We ran revPBE0 on K₂PdCdHgCl₈ (Cm, No. 8) (remark: doubtful: it includes the strain energy of another functional's geometry) and found that its energy of mixing from K2PdHg2Cl8 and K2PdCd2Cl8 in the C2/m structure is 6.407 meV/atom.